Calculated properties

With GGA-PBEsol, we obtain for Hg replacing Al in rhombohedral LaAlO₃ (space group R3̄c, no. 167) (1/14 substitution) a substitution energy of 10.83 eV.

With HSE, we obtain for Hf replacing Nb in m-LaNbO₄ (1/4 substitution) (remark: doubtful: the cell isn't fully relaxed) a substitution energy of 1.35 eV.

With HSE, we obtain for Al substituting for Hg in K2HgSiTe4 (space group I-42m) (1 in 4) (remark: doubtful: it includes the strain energy of another functional's geometry) a substitution energy of -0.12 eV.

With PET-OMAD-S (machine-learned potential), we obtain for In substituting for Zn (site 2 of 2) in Hf2Zn3Ga (space group Fmmm) (1 in 18) a substitution energy of 0.47 eV.

With GGA-PBEsol, we obtain for Mo substituting for Ge (next to 3 Co and 6 Ti) in TiCoGe (space group P31m) (1 in 9) a substitution energy of 2.95 eV.

Calculations on Bi substituting for Pb (site 1 of 2) in SrCaPb2Te4 (space group P2/m) (1 in 8) with GGA-PBEsol (remark: doubtful) yield a substitution energy of 1.49 eV.

Calculations on Bi replacing Si (next to 3 Pt and 6 Zr) in ZrPtSi (space group P31m, no. 157) (1/9 substitution) with HSE (remark: doubtful: it includes the strain energy of another functional's geometry) yield a substitution energy of 2.69 eV.

With HSE, we obtain for P replacing N in La₂PtN₂ (space group I4/mmm, no. 139) (1/10 substitution) a substitution energy of 0.78 eV.